Computed values

orthorhombic K2Na2TiTe4 (space group No. 21), ε_biax = +2% in the (100) plane, all other strains zero / DFT-HSE06 / mean nearest-neighbour distance: 2.942 angstrom / minimum first-shell coordination distance d_min of Na: 3.042 angstrom / distance from Na to its farthest first-shell neighbor: 3.086 angstrom
tetragonal Sr2Zn2BiSbF2 (space group No. 99), fixed Ba2Zn2BiSbF2 cell / DFT-r2SCAN / mean nearest-neighbour distance: 2.691 angstrom / avg. NN distance at the Sr site (4 neighbors): 2.583 angstrom
RbK2NaBr4 (space group P2/m), on the lattice of RbK2NaI4 / DFT-r2SCAN / mean nearest-neighbour distance: 3.449 angstrom / avg. NN distance at the Br site (6 neighbors): 3.521 angstrom
cubic MgYPdRh (space group No. 216), fixed MgYPdAu cell / DFT-r2SCAN / mean nearest-neighbour distance: 2.947 angstrom / avg. NN distance at the Rh site (8 neighbors): 2.947 angstrom
orthorhombic ordered Bi2Te1.5S1.5 (space group No. 31), shear strain of +1.5% between the [010] and [100] directions / r²SCAN+D3(BJ) / mean nearest-neighbour distance: 2.756 angstrom / minimum first-shell coordination distance d_min of Te: 2.896 angstrom / distance from Te to its farthest first-shell neighbor: 3.360 angstrom
orthorhombic Pt3CdO6 (space group No. 65), fixed Pt3ZnO6 cell / DFT-r2SCAN / mean nearest-neighbour distance: 2.000 angstrom / avg. NN distance at the Cd site (8 neighbors): 2.347 angstrom
rhombohedral Ta2Co3Cu (space group No. 166), shear strain of +4.5% between the [0001] and [1-100] directions / DFT-r2SCAN / mean nearest-neighbour distance: 2.465 angstrom / minimum first-shell coordination distance d_min of Co: 2.302 angstrom / distance from Co to its farthest first-shell neighbor: 2.392 angstrom
gamma-gallium monoselenide (space group No. 160), +2.4% strain along [1-100], no Poisson relaxation / HSE06+D3 / mean nearest-neighbour distance: 2.458 angstrom / minimum first-shell coordination distance d_min of Ga: 2.451 angstrom / distance from Ga to its farthest first-shell neighbor: 2.482 angstrom
tetragonal In2Al2SbAs3 (space group No. 115), +1.5% strain along [001], no Poisson relaxation / DFT-HSE06 / mean nearest-neighbour distance: 2.581 angstrom / minimum first-shell coordination distance d_min of As: 2.511 angstrom / distance from As to its farthest first-shell neighbor: 2.651 angstrom
monoclinic PtNbSe4 (space group No. 10), fixed ZrNbSe4 cell / r²SCAN+D3(BJ) / mean nearest-neighbour distance: 2.548 angstrom / avg. NN distance at the Pt site (6 neighbors): 2.540 angstrom
tetragonal molybdenum monoboride, ε_biax = +1.6% in the (100) plane, all other strains zero / DFT-r2SCAN / mean nearest-neighbour distance: 2.108 angstrom / minimum first-shell coordination distance d_min of Mo: 2.332 angstrom / distance from Mo to its farthest first-shell neighbor: 2.557 angstrom
SrMgSi3 (space group I-4m2), on the lattice of SrMgAl3 / DFT-r2SCAN / mean nearest-neighbour distance: 2.863 angstrom / average distance from the Si site to its first coordination shell: 2.728 angstrom